Simulation summary

## amorphous SiO₂/HfO₂ stack with an oxide layer whose cations are 50% vanadium and 50% zirconium
DFT-r2SCAN results
remark: a learned potential made the glass
change in thickness on adding the layer: 3.17 angstrom
excess energy per cation over the crystalline oxide: 0.081 eV